formula; space group; system; method; remark; result; observed
tetragonal sodium acid fluoride (NaHF2); I4/mcm; -; r2SCAN; -; "density 2.70 g/cm³; energy above competing phases 18 meV/atom; cohesive energy 3.66 eV/atom"; NaHF2 (R-3m): density = 2.14 g/cm³
tetragonal Cs7V2F11; I4/mmm; bands: r2scan; constrained RPA (on r²SCAN's bands without spin); -; "repulsion U in the frontier d bands by constrained RPA 6.8 eV; Hund's coupling J in the frontier d bands by constrained RPA 0.50 eV; ratio U/W of the frontier d bands by constrained RPA 7.07; ratio of the cost of moving an electron between two ions to its orbitals' spread by hopping 9.34"; -
orthorhombic BaCuFeS3; C222_1; -; r2SCAN; -; "largest atomic moment 3.31 μB; magnetisation 0.00 T; lead of parallel spins over the best other order -242 meV per magnetic atom"; -
orthorhombic Rb2Pd3S4; Fmmm; -; HSE06; -; computed band gap 2.14 eV; -
Na2ZrF6; P-62m; -; r2SCAN; -; "density 4.14 g/cm³; energy above competing phases 16 meV/atom; cohesive energy 5.09 eV/atom"; -
tetragonal Mn4Ni2In; P4/mmm; -; r2SCAN; -; energy of formation -0.03 eV per atom; -
CdCl2-type nickelous iodide; -; -; PBEsol; -; "strongest hopping in the frontier d bands 0.089 eV; spread of the frontier d orbitals' levels 0.00 eV; width W of the frontier d bands 1.01 eV; dimensions in which the strong hoppings join the ions 3"; -
tetragonal disodium ditungstate (Na2W2O7); I4/mmm; -; r2SCAN; -; net moment 0.00 μB per atom; -
rhombohedral SnAs2Te4; R-3m; -; r²SCAN+rVV10; -; volume 29.1 Å³ per atom; -
tetragonal lithium borofluoride (LiBF4); P-42m; -; r²SCAN+rVV10; -; net moment 0.00 μB per atom; -
LuO(OH); Pnma; -; r²SCANh; -; "computed least direct gap 5.73 eV; density 8.51 g/cm³; energy above competing phases 21 meV/atom"; -
cubic Ca2AuAs; Fm-3m; -; HSE06; -; computed band gap 0.38 eV; -
Ba2CoSi2O7; C2/c; -; r²SCAN+U; -; energy of formation -3.00 eV per atom; -
rhombohedral Li3MoCl6; R3m; -; r²SCAN+D4; -; net moment 0.00 μB per atom; -
tetragonal Na5Ag2Cl7; I4/mmm; -; r²SCAN+rVV10; -; energy of formation -1.72 eV per atom; -
orthorhombic Cs4Sb2Br3Cl9; Amm2; -; HSEsol; -; "computed least direct gap 0.68 eV; density 3.78 g/cm³"; -
tetragonal AlMoO(PO4)2; P4/ncc; -; r²SCAN+U; -; "density 3.23 g/cm³; energy above competing phases -11 meV/atom"; -
tetragonal La2Ni3As4; P-4m2; -; r2SCAN; -; "density 7.45 g/cm³; energy above competing phases 25 meV/atom; cohesive energy 4.66 eV/atom; states at Fermi level 0.42 per eV per atom"; -
RbFe2F7; P4/mbm; -; r²SCAN+U; -; "density 3.71 g/cm³; energy above competing phases 3 meV/atom"; -
MgB2; I41/amd; -; r2SCAN; -; bulk modulus 160 GPa; MgB2 (P6/mmm): bulk modulus = 151 GPa
orthorhombic UFeSi; Pnma; -; r2SCAN; -; "density 11.40 g/cm³; energy above competing phases 31 meV/atom; cohesive energy 5.27 eV/atom; states at Fermi level 0.68 per eV per atom"; -
orthorhombic ReCoB; Pnma; -; PBE; -; net moment 0.00 μB per atom; -
FeAsS; Fdd2; -; HSE06; -; computed band gap 0.91 eV; FeAsS (P21/c): band gap = 0.78 eV
orthorhombic Ca2RuO3Br; Cmcm; -; r²SCAN+rVV10; -; volume 15.2 Å³ per atom; -
tetragonal LiLuOF2; P4/nmm; -; r2SCAN; -; volume 11.0 Å³ per atom; -
orthorhombic LiMn15O32; Fmmm; -; r²SCAN+U; the magnetic order is undecided; "largest atomic moment 2.54 μB; magnetisation 0.31 T; size of the spin polarisation at Fermi level 87 %; lead of parallel spins over the best other order -12 meV per magnetic atom"; -
NH4VHCl2; P21/m; -; r²SCAN+rVV10; -; "density 2.20 g/cm³; cohesive energy 3.43 eV/atom"; -
monoclinic Cu2Hg2Se2IBr; P2_1; -; HSE06+D3; -; energy of formation -0.31 eV per atom; -
ZrTa2Ni9; I4/mmm; -; r2SCAN; -; energy of formation -0.35 eV per atom; -
cubic TlCoF6; Fm-3m; -; HSE06; -; "largest atomic moment 3.18 μB; magnetisation 0.00 T; lead of parallel spins over the best other order -22 meV per magnetic atom"; -
hexagonal NaLa2Cu3P3; P6_3/mmc; -; r2SCAN; -; energy of formation -0.93 eV per atom; -
trigonal potassium hexachlorotantalate(V) (KTaCl6); P312; -; r2SCAN; -; net moment 0.00 μB per atom; -